DFT results

a learned potential, Reuss's bound at 300 K, on a structure that the potential relaxed and DFT didn't run on Li4MnZr2Br12 (C2/m) finished: Reuss bulk modulus at 300 K by a learned potential = 14.4 GPa
r2SCAN run on HgTiO3 (C2/m) finished: energy of formation = -2.1 eV/atom
r2SCAN+rVV10 run on K3Cu3As2 (R-3m) finished: calculated least direct gap = 1.36 eV
LDA run on Bi2SnTe2 (P-3m1), compare: elements finished: calculated band gap in LDA = 0.00 eV
G0W0 with spin-orbit coupling run on RhTe6Cl3 (R-3c) finished: calculated band gap = 1.5 eV
r2SCAN, of the electrons alone, at long wavelengths run on HgPt4S5 (P2/c) finished: birefringence = 0.639, refractive index = 3.526
vdW-DF3-opt2 run on alpha-SnSe finished: density = 6.07 g/cm³, energy above competing phases = -92 meV/atom; vs experiment: density = 6.179 g/cm³ (orthorhombic, 300 K)
r2SCAN run on skutterudite CeOs4P12 finished: bulk modulus = 188 GPa; vs experiment: bulk modulus = 150 GPa (filled skutterudite, LaFe4P12 type, x-ray diffraction)
r2SCAN run on OsRhAl2 (I4/mmm) finished: net moment = 0.0 μB/atom
r2SCAN run on LuSBr (R-3m) finished: density = 5.73 g/cm³, cohesive energy = 4.99 eV/atom; vs experiment: LuSBr (FeOCl type, Pmmn): density = 5.67 g/cm³ (X-ray density)
time-dependent r2SCAN run on NiRhIr8 (P4/m) finished: main peak of electron energy loss by TDDFT = 34.2 eV
r2SCAN+rVV10 run on NaHf2S4 (P2/m) finished: highest plasma frequency of any direction = 4.02 eV, difference between the highest and the lowest plasma frequency = 2.98 eV
PBE run on Re2Cu (P63/mmc) finished: volume = 14 Å³/atom
r2SCAN run on Sr4Re7O28Cl (P1), ISPIN = 1 finished: volume = 19 Å³/atom
r2SCAN run on MgTa2(BO3)4 (P-1) finished: net moment = 0.0 μB/atom
r2SCAN run on Dy3S4 (I-43d) finished: density = 7.20 g/cm³, energy above competing phases = 98 meV/atom, states at Fermi level = 0.60 per eV per atom